With ωB97M-V/SMD//B3LYP-D4, we obtain for the third intermediate in the aqueous cleavage of the Ge-N bond of GeF3-NH2 (a cluster model of the oxidised surface of a nitride of Ge) by HF with H3O⁺ (3 further explicit waters, etchant at 1 mol/L, its parts already together, associative path; at this point: adduct) a Ge-N Wiberg bond order (bond to the leaving group) of 0.51, an intrinsic atomic orbital charge on the central Ge of 1.86 e, an intrinsic atomic orbital charge on the leaving N of -0.74 e and a Ge-O Wiberg bond order (new bond) of 0.41.
Calculations on a single Nb adatom at a close-packed step of fcc Co(100) with transition-state theory on r²SCAN+rVV10 with RPBE's prefactor (remark: this method missed its lab check on barriers; the adatom is metastable, as it's lower once it enters or rearranges the surface) yield a rate per path of descending the step by a hop (25 °C) of 0.0080 s⁻¹, a rate per path of descending the step by a hop (100 °C) of 6.2 s⁻¹, a rate per path of descending the step by a hop (250 °C) of 12000 s⁻¹ and a rate per path of descending the step by a hop (400 °C) of 830000 s⁻¹.
With PBEsol ΔSCF on r²SCAN+rVV10 geometries, we obtain for a C atom (in a molecule with no bond to the surface; bonded to 2 H and 2 C; one of 2 alike) of intact adsorbed BuNH2 on silicon (100) surface (2×1) whose dimers each carry one hydrogen atom and one OH group, with all the groups on the same side of the row (surface concentration Γ = 0.85 nm⁻²) (remark: not checked against measurements; the surface is metastable, as it has a lower form) a core-level C 1s binding-energy shift (relative to C bonded to 2 H and 2 C in gaseous BuNH2, a mean over 2 such atoms) of -1.02 eV.
With r²SCAN ΔSCF on r²SCAN+rVV10 geometries, we obtain for a surface Zr atom (bonded to 7 O, and to O of the adsorbate; 1.2 Å below the adsorbate-free surface's top heavy atom) beside intact adsorbed dicobalt hexacarbonyl tert-butylacetylene on ZrO₂(1̄11) (monoclinic, hydroxylated, bridging OH at 4.5 nm⁻²) (surface concentration Γ = 0.75 nm⁻²) (remark: its lab check passed, but had no case like this; at best metastable, as a reacted form is lower; less sure, as electrons probably drifted into a level that the hole pulls down; less sure for a transition metal in a compound) a core-level Zr 3d5/2 binding-energy shift (relative to the substrate's own line) of 0.51 eV and a final-state (screening) part of the Zr 3d5/2 shift (relative to the substrate's own line) of 0.02 eV.
With PBE0-D3(BJ) on r²SCAN+rVV10 geometries, we obtain for the reaction Ca-O + HF → Ca-F + H-O of one molecule with one Ca-O bond in non-crystalline CaMgSi₂O₆ (lowest located in a site search for this bond type) (remark: the same calculation in r2SCAN+rVV10 missed its lab check on reaction energies; a learned potential made the glass; the search is unsure in glasses with a metal) a reaction energy (from the free gas and the empty glass, negative if favourable) of -1.65 eV.
With ωB97M-V/C-PCM//B3LYP-D4, we obtain for acid hydrolysis of the Si–O bond in the SiO₂ cluster model Si(OSiH₃)₂F-OSiH₃ by aqueous H₃O⁺ (associative attack at 1 molar etchant, with 3 more water molecules included explicitly) (remark: this method missed its lab check; in ωB97M-V/SMD it lies below a neighboring minimum, so is no barrier from that side; probably too high, as the hydronium must stay beside the bond) a Gibbs energy of the third transition state relative to the separated reactants (Si-O breaks, 25 °C) of 88.1 kJ/mol.
Calculations on a carbon-for-oxygen substitution next to a scandium-for-hafnium substitution in ordered Hf₀.₅Zr₀.₅O₂ (Pc) (spin-1/2 center of approximate C1 symmetry in the 0 charge state, on the O site bonded to 2 Hf and 1 Zr (mean bond length 2.11 Å), polar o-phase, Hf and Zr ordered on alternate (001) planes) with r²SCAN on HSE06 geometries (remark: this charge is never the stable one) yield a net spin on all the C atoms of 0.60 electrons, a net spin on all the Hf atoms of 0.09 electrons, a net spin on all the O atoms of 0.24 electrons, a net spin on all the Sc atoms of 0.01 electrons and a net spin on all the Zr atoms of 0.07 electrons.
Calculations on a carbon-for-oxygen substitution next to an oxygen-site vacancy in beta-Ga₂O₃ (3-fold Ga-coordinated O site (mean distance 1.91 Å) and 4-fold Ga-coordinated O site (mean distance 2.01 Å), total magnetic moment 1 μB for q = +1 and 0 μB for q = 0, metastable configuration for q = +1) with DFT-HSE06 (remark: one charge is never the lowest (negative U); the host also self-traps holes; from an extrapolated curve; such barriers missed their lab check, and real ones can be far lower) yield a classical capture barrier from the configuration-coordinate curves (hole capture at charge 0) of 0.45 eV.
With r²SCAN+rVV10, we obtain for the band of the antisymmetric C-H stretch of CH3 bonded to N (mixed with the C-H stretch of CH3 bonded to N; the 2nd highest in wavenumber of 3 such; 7 modes per cell) at the reacting site after the step Hf(NMe2)4 → Hf(NMe2)3* + NMe2* on bare AlN(10-10) (0.9 nm² cell) (remark: the product may have lower forms) a harmonic wavenumber of the band's lowest mode of 2964 cm-1, a harmonic wavenumber of the band's highest mode of 3061 cm-1, a harmonic wavenumber (as seen by a field normal to the surface) of 3005 cm-1 and a harmonic wavenumber (as seen by a field parallel to the surface) of 2994 cm-1.
Calculations on an F atom (bonded to Mo; F-Mo 1.85 Å) of intact adsorbed MoF6 on ZnO(101̄0) (wurtzite, clean surface) (surface concentration Γ = 0.75 nm⁻²) with r²SCAN ΔSCF on r²SCAN+rVV10 geometries (remark: not checked against measurements; at best metastable, as a reacted form is lower; a bond of the surface opens) yield an initial-state part of the F 1s shift (relative to F bonded to Mo in gaseous MoF6) of -1.86 eV.
With DFT-HSE06, we obtain for a Si atom (bonded to 1 H at 1.59 Å and 3 Si at 2.33 to 2.35 Å; bonded to the added H; 7.0 Å into the Si from the interface) at interstitial H (charge +1; 7.8 Å into the Si from the interface) in a stack of Al2O3 on Si(001) (remark: one small model of the interface) an intrinsic-atomic-orbital (IAO) charge of Si (ground state) of 0.23 e.
Calculations on an aluminum-for-carbon substitution in 4H-SiC (P6₃mc) (at a hexagonal (h) C lattice site, total spin moment 2 μB in the +1 charge state and 1 μB in the 0 charge state) with r²SCAN + one-dimensional multiphonon theory with HSE06 coupling (remark: the same atoms are lower as another defect; the spin is unsure; from an extrapolated curve; other routes probably dominate; such values missed their lab check badly, and real capture can be far faster) yield a direct multiphonon capture cross-section at 300 K (electron capture at charge +1) of 3.6e-22 cm² and a direct multiphonon capture cross-section at 300 K (hole capture at charge 0) of 5.4e-17 cm².
With r²SCAN on r²SCAN+rVV10 geometries, we obtain for a C atom (in C4H12N2P; bonded to 3 H and N; one of 4 alike) of the adsorbed product of the step O-H* + P(NMe2)3 → O-P(NMe2)2* + HNMe2 on OH-terminated α-cristobalite SiO₂(101) bearing 4.9 single Si–OH groups per square nanometer (surface concentration Γ = 0.61 nm⁻²) (remark: the product may have lower forms) a Bader charge of C (ground state) of 0.37 e, a Bader charge of C (with the core hole, counting its charge) of -0.74 e, an adsorbate's gain of Bader electrons with the core hole (which overstates the charge transfer) of 0.09 and a range of the initial-state C 1s shifts over the like atoms (highest less lowest) of 0.25 eV.
With r²SCAN+rVV10, we obtain for polar orthorhombic (Pca21) Hf₀.₅Zr₀.₅O₂ with N on 3.12% of the anion sites and compensating vacancies on 1.56% of the O sites ((111) thin film under -2% biaxial strain, one quasirandom Hf₁₆Zr₁₆O₆₁N₂ supercell) an effective coordination number of Hf of 6.7, a mean bond length of Hf of 2.120 Å, an effective coordination number of Zr of 6.7, a mean bond length of Zr of 2.131 Å, an effective coordination number of O of 3.4 and a mean bond length of O of 2.124 Å.
Calculations on As on Ge's site next to N on O's site in rutile GeO2 (P42/mnm) (in its lowest form at each charge) with DD-r²SCAN (remark: the supercell may bias an open shell's anisotropy; not checked against measurements) yield a slope of the formation energy with tensile biaxial strain in the (001) plane (charge +1, Fermi level at the valence band top) of -22 meV/% and a slope of the formation energy with tensile strain under uniaxial stress along [100] (charge +1, Fermi level at the valence band top) of -6 meV/%.
Calculations on gaseous Sb(NCO)3 (name: tris(isocyanato)antimony) with binary-encounter-Bethe (BEB) theory on Hartree-Fock orbitals with an ωB97M-V threshold (remark: not checked against measurements) yield a total electron-impact ionization cross section at 100 eV of 14.8 Å², a total electron-impact ionization cross section at 200 eV of 12.5 Å², a total electron-impact ionization cross section at 500 eV of 7.74 Å² and a total electron-impact ionization cross section at 1000 eV of 4.80 Å².
Calculations on a lanthanum-for-hafnium substitution next to a lanthanum-for-hafnium substitution in polar orthorhombic HfO₂ (Pca2₁) (most stable geometry for each charge state) with DD-r²SCAN (remark: not checked against measurements) yield a lowest principal value of the elastic dipole (positive if it expands the crystal) (charge 0) of 30.9 eV, a middle principal value of the elastic dipole (positive if it expands the crystal) (charge 0) of 37.6 eV and a highest principal value of the elastic dipole (positive if it expands the crystal) (charge 0) of 48.7 eV.
With RPBE//rev-vdW-DF2, we obtain for Al(C2H5)3 adsorbed on Al-terminated γ-TiAl(110) precovered with 6.6 C2H5 per nm² (A = 1.37 nm²) (remark: the same calculation in rev-vdW-DF2 missed its lab check on clean surfaces; the surface itself rearranges; an adsorbed state may be short-lived; may include a further rebuilding of the surface) an adsorption energy (negative if bound) of 0.37 eV.
Calculations on C on O's site with added H near the interface of amorphous SiO2 on amorphous InGaZnO4 (2.5 Å into the amorphous InGaZnO4 from interface 2) with DFT-r2SCAN (remark: one site in one model; the glass itself may hold the carrier; the passivant doesn't stay bonded at the defect; includes a wider rearrangement of the stack; an unsure charge correction; its depth differs with its charge; the same calculation in HSE06 missed its lab check) yield a transition level above valence band of amorphous InGaZnO4 (+7/+5) of 1.41 eV.
Calculations on the reaction Si-O + CH3OH → Si-OCH3 + H-O of one molecule with one Si-O bond in organosilicate glass (SiCOH) with one methyl group to each Si (modelled as Si22C22O33H66) (at one 1.62 Å bond picked as typical, with the attacked Si bonded to 3 O and 1 C, and the leaving O to 2 Si at an angle of 132° to the bond) with PBE0-D3(BJ) on r²SCAN+rVV10 geometries (remark: the glass is a bond-switching model) yield a computed gap of the cell at Γ (before the molecule comes) of 7.66 eV, a computed gap of the cell at Γ (with the molecule beside it, before it reacts) of 7.62 eV, a computed gap of the cell at Γ (at the transition state) of 7.54 eV and a computed gap of the cell at Γ (in the product) of 7.74 eV.
Calculations on N on O's site next to Si on Ga's site in InGaZnO4 (P2/m) (with its cations ordered, on the O site with 2 Ga + 2 Zn neighbours at a mean 2.03 Å, net spin 1 μB at charge +3 and 0 μB at charge +2) with DFT-HSE06 (remark: the pair isn't bound at some charges) yield a mass-weighted displacement ΔQ between the charge states (+3/+2) of 3.93 amu^½ Å and a largest displacement of an atom between the charge states (+3/+2) of 0.36 Å.
With r²SCAN + transition-state theory, we obtain for interstitial H in amorphous In-Ti-O with an In/Ti atomic ratio of 5/1 (averaged over samples) (remark: a learned potential made the glass; the activation energy is too high, to judge by measurements on In-Ga-Zn oxides) an activation energy of the defect's diffusivity (charge +1, 100 to 400 °C) of 1.25 eV.
With ωB97M-V/SMD//B3LYP-D4, we obtain for the aqueous cleavage of the Si-O bond of Si(CH3)(OH)2-OSiH3 (a cluster model of a low-k organosilicate) by water (no further explicit waters, etchant at 1 mol/L, associative path) (remark: this method missed its lab check) a Gibbs energy barrier at 25 °C (largest rise from the reactants or any minimum reached first) of 150.6 kJ/mol and a log10 of the Eyring rate per bond in s⁻¹ (25 °C, in pure water) of -13.6.
Calculations on Al(N(CH3)2)2Cl adsorbed on Al/Cu-terminated θ-CuAl2(101) with rev-vdW-DF2 (remark: this method missed its lab check) yield an adsorption energy (negative if bound) of -2.47 eV and a formation energy (against Al(s), CH4(g), NH3(g), HCl(g) and H2(g)) of -0.28 eV.
Calculations on an O atom (bonded to 1 In and 3 Zn; 3.33 Å from the defect) at an O vacancy (charge +2; the missing O was bonded to 2 In and 1 Ga; nearest metals Ga at 2.0 Å, In at 2.4 Å, In at 2.4 Å, Zn at 3.1 Å and Ga at 3.3 Å) in amorphous oxide with a metal composition of In:Ga:Zn = 2:1:2 with HSE06 on r²SCAN geometries (remark: such values missed their lab check; a learned potential made the glass) yield a quadrupole coupling C_Q of ¹⁷O of -2.39 MHz.
With DFT-r2SCAN, we obtain for Ir at the bcc Mo Σ19 (116)[11̄0] symmetric tilt boundary (lowest-energy interstitial site, one solute atom per 0.61 nm²) (remark: this method missed its lab check) a segregation energy from a substitutional site in bulk Mo (negative if bound) of -1.58 eV.
Calculations on the reaction AlH3(N(CH3)3)* → AlH2(N(CH3)3)* + H* on Al/Ni-terminated NiAl(110) precovered with 0.6 iPr-amd per nm² (1.64 nm² cell, iPr-amd: N,N'-diisopropylacetamidinate) with rev-vdW-DF2 (remark: this method missed its lab check on clean surfaces' barriers) yield an activation barrier from the adsorbed reactant of 0.08 eV and an energy of the transition state relative to the gas-phase reactant of -1.82 eV.
With DD-r²SCAN, we obtain for B on Si's site next to C on N's site in β-Si3N4 (P63/m) (on the N site with 3 Si neighbours at a mean 1.74 Å, net spin 1 μB at charge -1 and 0 μB at charge -2, in a metastable form at charge -1) (remark: the pair isn't bound at some charges) a mass-weighted displacement ΔQ between the charge states (-1/-2) of 0.92 amu^½ Å and a largest displacement of an atom between the charge states (-1/-2) of 0.08 Å.
With RPBE//r²SCAN+rVV10, we obtain for the ligand transfer F* + SiI(CH3)3 → I* + SiF(CH3)3, which hands I to a top Li atom (originally bonded to 5 F) on (100) LiF (cell area 1.18 nm²) (remark: not checked against measurements; the product has a lower form) a reaction energy (from the separated reactants to the separated products) of 0.96 eV and a desorption energy of the gaseous product of 0.02 eV.
Calculations on the gas-phase reaction Ni(MeCp)2 + HF → Ni(MeCp)F + MeCpH with CCSD(T)//PBE0-D3(BJ) (remark: not checked against measurements; the program warned about an electronic state) yield a reaction enthalpy at 298 K of 82.4 kJ/mol.
With r²SCAN-D4//ωB97X-D3(BJ), we obtain for the formation of the loosely bound complex Cu(NH₃)⁻ and a free Cl atom by DEA to CuCl(NH₃) in the gas phase (remark: not checked against measurements) a thermochemical threshold energy at 0 K of 4.23 eV.
Calculations on an aluminum-for-lanthanum substitution next to a zirconium-for-lanthanum substitution in hexagonal La₂O₃ (charge +1, atom: O with 1 Al at 1.80 Å, 1 Zr at 2.14 Å and 2 La at 2.47 Å, 1.8 Å from the defect) with r²SCAN ΔSCF (remark: such values missed their lab check) yield a core-level O 1s binding-energy shift (relative to the same site in the perfect crystal) of 0.88 eV, a core-level O 1s binding-energy shift (relative to the mean over O's sites in the perfect crystal) of 1.01 eV, an initial-state part of the O 1s shift (relative to the same site in the perfect crystal) of 0.42 eV and a final-state (screening) part of the O 1s shift (relative to the same site in the perfect crystal) of 0.46 eV.